{"compound": "Ta3W2Mo", "space_group": "P2/m", "method": "r2SCAN+SOC", "DOS near EF (about ±0.2 eV) [states/eV per atom]": 0.728}
{"compound": "Ta5Nb3Pt2", "space_group": "Amm2, no. 38", "method": "GGA-PBEsol", "incompressibility [GPa]": 215}